Crystal; Symmetry; Case; Method; La–Se nearest-neighbour bond length for charge +1 [angstrom]; off-centre displacement of the La atom at charge +1 [angstrom]
ordered Mg₀.₂₅Zn₀.₇₅Se; P4̄3m; La at the Mg position (La(Mg)), ordered phase of the alloy; r²SCAN; 2.83; 0.04